Computed values

* a-InGaZnO4 at a low density of 4.75 g/cm³, O atom (bonded to 2 In and 2 Zn; 2.84 Å from the defect) at an O vacancy holding two H (charge +2; as one H on metal and a hydroxyl; the missing O was bonded to 1 In and 3 Zn; nearest metals Zn at 1.9 Å, In at 1.9 Å, Zn at 2.0 Å, Zn at 3.1 Å and Zn at 3.2 Å): LAK on r2SCAN geometries (remark: such values missed their lab check; a learned potential made the glass) C_Q(¹⁷O) 1.96 MHz
* amorphous In-Ga-Zn-O (In:Ga:Zn = 3:1:2), O atom (bonded to 3 In at 2.03 to 2.12 Å), defect-free, quenched sample 3: r2SCAN with semicore states (remark: such values missed their lab check; a learned potential made the glass) C_Q(¹⁷O) 6.13 MHz
* amorphous In-Ga-O with In:Ga = 1:1, O atom (bonded to 1 In and 2 Ga; 3.70 Å from the defect) at interstitial H (charge +1; as a hydroxyl; nearest metals In at 2.7 Å, In at 2.7 Å, In at 2.9 Å, Ga at 2.9 Å and In at 3.0 Å): r²SCAN (remark: such values missed their lab check; a learned potential made the glass) C_Q(¹⁷O) 6.36 MHz, quadrupolar asymmetry parameter η_Q 0.25